Calculated properties

With r2SCAN, we obtain for the (11-20) surface of TiNbMoN3 [R3c] a surface energy of 2.21 J/m².

Calculations on the (0001) surface of In3Te2 [R-3m, No. 166] with RPBE yield a work function of 3.97 eV.

With r2SCAN, we obtain for Ti24N31 [Cmmm] a shear modulus of 88 GPa and a Young's modulus of 224 GPa.

With the study of doping limits (r2SCAN+rVV10, against HSE06's band edges), we obtain for ZnBeSe2 [Pmc2_1, No. 26] a p-type doping limit above the valence-band top of -0.79 eV and a n-type doping limit below the conduction-band bottom of 1.00 eV.